Computed values

triclinic ordered Ga<sub>1.75</sub>Al<sub>0.25</sub>O<sub>3</sub> (P-1) by r2SCAN -> elastic constant (C24) 25.7 GPa, elastic constant (C25) 7.9 GPa, elastic constant (C26) 18.4 GPa, elastic constant (C34) -2.9 GPa, elastic constant (C35) -11.0 GPa, elastic constant (C36) -16.5 GPa
monoclinic FeLaN<sub>3</sub> (C2/m) by r2SCAN -> elastic constant (C44) 17.0 GPa, elastic constant (C55) 8.8 GPa, elastic constant (C66) 3.6 GPa, elastic constant (C15) 0.0 GPa, elastic constant (C25) -1.1 GPa, elastic constant (C35) 4.9 GPa
monoclinic Al<sub>4</sub>Sc<sub>2</sub>Ba<sub>6</sub>O<sub>15</sub> (P2/c) by r2SCAN -> elastic constant (C46) 5.3 GPa
monoclinic AuSb<sub>2</sub>O<sub>6</sub> (P2<sub>1</sub>/c) by r2SCAN -> elastic constant (C11) 233 GPa, elastic constant (C12) 127 GPa, elastic constant (C13) 137 GPa, elastic constant (C22) 203 GPa, elastic constant (C23) 109 GPa, elastic constant (C33) 296 GPa
orthorhombic CdAsP (I2<sub>1</sub>2<sub>1</sub>2<sub>1</sub>) by r2SCAN -> elastic constant (C11) 101 GPa, elastic constant (C12) 31.1 GPa, elastic constant (C13) 39.6 GPa, elastic constant (C22) 52.6 GPa, elastic constant (C23) 41.1 GPa, elastic constant (C33) 64.2 GPa
triclinic Cu<sub>5</sub>Bi<sub>2</sub>B<sub>4</sub>O<sub>14</sub> (P-1) by r2SCAN -> elastic constant (C45) -14.1 GPa, elastic constant (C46) -10.8 GPa, elastic constant (C56) -2.4 GPa
Mo2GaC (C2/m) by r2SCAN -> elastic constant (C44) 100 GPa, elastic constant (C55) 126 GPa, elastic constant (C66) 61.8 GPa, elastic constant (C15) -8.5 GPa, elastic constant (C25) 24.5 GPa, elastic constant (C35) 0.1 GPa
triclinic VPb<sub>2</sub>O<sub>2</sub>F<sub>5</sub> (P-1) by r2SCAN -> elastic constant (C44) 18.3 GPa, elastic constant (C55) 33.6 GPa, elastic constant (C66) 20.6 GPa, elastic constant (C14) -4.2 GPa, elastic constant (C15) -8.4 GPa, elastic constant (C16) -9.1 GPa